Compound & Symmetry & System & Method & Remark & Result \\
\hline
trigonal NOTi6 & P-31c, No. 163 & neutral boron interstitial (B_{i}), 64-atom host supercell, chemical potentials taken from the elemental phases & MACE-MPA-0 (machine-learned potential) & - & defect formation energy -0.49 eV \\
tetragonal Ca2P3Pt7Sc & I-4m2, No. 119 & neutral vacancy on the platinum sublattice (VPt) (site 3 of 4), 26-atom host supercell, chemical potentials taken from the elemental phases & r²SCAN & - & defect formation energy 1.74 eV \\
monoclinic Ge3O8Sn & C2, No. 5 & boron incorporated on the germanium sublattice (BGe) (site 2 of 2), substituted fraction x = 1/6 & r²SCAN & - & substitution energy 0.65 eV \\
orthorhombic CoNi2Pt3(010) slab & Cmmm, No. 65 & 11.4 Å thick film & r²SCAN & - & net moment 0.84 μB/atom \\
tetragonal As2BaPt2(100) slab & I4/mmm, No. 139 & 8.9 Å thick film & PBEsol & doubtful & density of states within about 0.2 eV of the Fermi level 0.500 states/eV per atom \\
LaSAt & R-3m & Cl substituting for S, 1 in 8 & HSE06+D3(BJ) & doubtful: it includes the strain energy of another functional's geometry & substitution energy 0.94 eV \\
tetragonal AsBiGa4P2 & P-42m, No. 111 & - & r²SCAN & - & energy of mixing from Ga4As3Bi and Ga4P3Bi in the P-43m structure 3.134 meV/atom \\
KBS2 & R-3c & (10-11) surface, 10.7 Å film & HSE06 & - & ionization energy 5.84 eV \\
orthorhombic Rh6ScZr5(010) slab & Cmmm, No. 65 & 6.9 Å thick film & HSE06 & - & density of states within about 0.2 eV of the Fermi level 0.473 states/eV per atom \\
Ag2Nb3Se6Te & Amm2 & (010) surface, 10.2 Å film & HSE06 & - & calculated band gap 0.00 eV \\
Rh5V4 & - & (100)-cut slab, ~8 Å slab cut parallel to the {110} planes of the cubic parent structure & MS-B86bl & - & density of states within about 0.2 eV of the Fermi level 1.197 states/eV per atom \\
rhombohedral MgMoO6Sc2 & R3, No. 146 & antimony incorporated on the magnesium sublattice (SbMg), substituted fraction x = 1/4 & B3LYP & - & calculated gap between filled and empty levels 1.826 eV; net spin moment of the cell 9 μB; largest spin moment on one atom 1.887 μB \\
Li3NbO4 & I4/mmm & (100) surface, 8.2 Å film & r2SCAN+D3(BJ) & - & surface energy 0.76 J/m2 \\
cubic Al4HfTa & F-43m, No. 216 & neutral vacancy on the hafnium sublattice (VHf), 48-atom host supercell, chemical potentials taken from the elemental phases & rSCAN & doubtful: it includes the strain energy of another functional's geometry & defect formation energy 2.71 eV \\
trigonal Ba3FeO9Ta2 & P-3m1, No. 164 & neutral vacancy on the barium sublattice (VBa) (site 1 of 2), supercell of 30 atoms & WC & - & density of states within about 0.4 eV of the Fermi level 0.022 states/eV per atom; spin polarisation near the Fermi level 3.52 %; net spin moment of the cell 9.99 μB; largest spin moment on one atom 4.021 μB \\
Ti4GeC2Bi & P-6m2 & (11-20) surface, 4.7 Å film & r²SCAN & - & mean distance to the nearest neighbour 2.213 Å; distance between the film's outermost nuclei 4.356 Å; shortest distance between two atoms 1.984 Å \\